First-principles data

At the harmonic transition-state theory on RPBE//rev-vdW-DF2 level, O* + HF* → F* + OH* on Rh(211) shows a log10 of the backward rate constant in s⁻¹ (300 °C, per site at unit coverages) of 6.8. According to PBEsol, the band of the bend of SiH bonded to two Ge and Si (2 modes per cell) at the reacting site after the step SiH2Cl2(g) → SiHCl2* + H* (at the two atoms of one dimer (bare Si and bare Si)) on clean Si0.25Ge0.75(001)-2×1 (cell area 2.5 nm²) (remark: not checked against measurements; the product may have lower forms) has an infrared intensity (per cell, field normal to the surface) of 1.0 km/mol. At the transition-state theory on HSE06-D3(BJ)//r2SCAN+rVV10 level, the reaction O-H* + Hf(NEtMe)4 → O-Hf(NEtMe)3* + HNEtMe (Hf(NEtMe)4 = tetrakis(ethylmethylamido)hafnium) at a full inhibitor layer of acetic acid (bound by AcOH + OH* → C2H3O2* + H2O; 6.7 per nm²), less one molecule per cell, on amorphous HfO2 film surface with an areal OH density of 6.7/nm² (cell footprint 1.19 nm², gas pressure set to 10 Pa) (remark: not checked against measurements; a surface atom is drawn up, over an unknown barrier; crowded by its periodic images; from a constrained structure, not a true saddle; one patch of a glass that a learned potential made; the true top may be higher; with estimated vibrations) shows a log10 of the rate constant of the reaction from the adsorbed state in s⁻¹ (250 °C) of 2.8. According to ωB97X-D3(BJ), gaseous BCl2CH2CH3 has a dipole moment of 1.57 D. According to PBEsol (partly with r2SCAN force constants) + T-matrix, Sb on C's site in 4H-SiC [P63mc] (4H polytype, hexagonal (h) C site, neutral, 1 unpaired electron) (remark: not checked against measurements; leaves out scattering by the defect's spin or reorientation; from a small supercell, whose images affect the defect strongly; sensitive to a small gap between the defect's levels) has a resonant phonon-scattering frequency of 2.2 THz. At the rev-vdW-DF2 level, HF_ads on molybdenum (110) (remark: this method missed its lab check) shows an adsorption energy (negative if bound) of -0.32 eV. At the r2SCAN-D4//ωB97X-D3(BJ) level, the gas-phase ion-pair formation e⁻ + Nb(OEt)5 → Nb(OEt)4⁺ + OEt⁻ + e⁻ (remark: not checked against measurements) shows a thermochemical threshold energy at 0 K of 7.01 eV. At the r2SCAN level, the complex formed by a Cu interstitial defect and B at a substitutional site (Cu_i–B_Si) in diamond cubic silicon (charge 0, C3v symmetry, local vibrational mode: the only one found about its light atoms) (remark: further local modes may be missing) shows a share of the mode's kinetic energy (on the defect's B) of 0.88, a share of the mode's kinetic energy (on a Si 2.06 Å from the defect's B) of 0.09 and an angle of the motion from a ⟨111⟩ direction (for the defect's B) of 0 degrees. According to transition-state theory on rev-vdW-DF2//r2SCAN+rVV10, H2O adsorbed on a full inhibitor layer of (dimethylamino)trimethylsilane (bound by SiMe3(NMe2) → SiC3H9* + C2H6N*; 1.3 per nm²) on pristine C54-TiSi2(001) (1.57 nm² supercell) (remark: r2SCAN+rVV10 missed its lab check on layers' densities and losses; the slab has a lower form) has a Arrhenius activation energy of molecular desorption (250 °C) of 0.56 eV, a log10 of the rate constant of molecular desorption in s⁻¹ (150 °C) of 9.1, a log10 of the rate constant of molecular desorption in s⁻¹ (250 °C) of 10.4, a log10 of the rate constant of molecular desorption in s⁻¹ (350 °C) of 11.2 and a log10 of the rate constant of molecular desorption in s⁻¹ (450 °C) of 11.8. According to HSE06 ΔSCF on r2SCAN geometries, the complex formed by N incorporated on the O sublattice and C incorporated on the O sublattice (NO–CO) in m-zirconium dioxide (charge +1, on the O site with 3 Zr at 2.05 to 2.16 Å, atom: N with 1 C at 1.28 Å and 3 Zr at 2.15 to 2.68 Å, part of the defect) (remark: such values missed their lab check) has a core-level N 1s binding-energy shift (relative to N on O's site at charge -1) of 2.48 eV. At the LAK on r2SCAN geometries level, an O atom (bonded to 3 In and 1 Zn; 2.75 Å from the defect) at an O vacancy (charge +2; the missing O was bonded to 3 In and 1 Zn; nearest metals Zn at 1.7 Å, In at 2.2 Å, In at 2.3 Å, Ga at 3.1 Å and Ga at 3.3 Å) in amorphous InGaZnO4 (remark: such values missed their lab check; a learned potential made the glass; includes a lasting rearrangement of the glass) shows a quadrupole coupling C_Q of ¹⁷O of 3.12 MHz. At the HSE06 on r2SCAN geometries level, an extra Cu atom in phosphosilicate glass with one P to eight Si (charge +1, Fermi level at mid-gap, mean over cells' lowest sites) (remark: not checked against measurements; the glass is a bond-switching model) shows a solution energy (against a free Cu atom) of -2.17 eV.